Simulation summary

ZrTaN2 (space group P-3m1, no. 164) was studied in PET-OMAD-S (machine-learned potential), where its formation energy equals -1.35 eV/atom. Within rev-vdW-DF2, HfTe (space group P-6m2, no. 187) (2 GPa) is found to have a volume of 23.2 Å³/atom. Within DFT (LDA), LaPtAsO6 (space group P312, no. 149) is found to have a static dielectric constant of 13.8. RhPtNiAl3 (space group P3m1, no. 156) ((0001) plane strained biaxially by -4.5%) was studied in HISS, where its density of states within about 0.2 eV of the Fermi level equals 0.371 states/eV per atom. RbKBr2F2 (space group Cmcm, no. 63) ((100) plane strained biaxially by +1.5%) was studied in DFT-HSE06, where its theoretical smallest direct gap equals 3.382 eV. Within DFT-r2SCAN, NiGaSb (space group R-3m, no. 166) is found to have a resistivity at 300 K of 15.9 μΩ cm. InAl4Sb4P (space group Cm, no. 8) was studied in DFT-HSE06, where its theoretical band gap equals 1.27 eV. Within DFT-PBEsol, Rb2AgAuTe2 (space group P-6m2) is found to have a lowest optical phonon at the zone centre (negative if imaginary) of 31.76 cm⁻¹.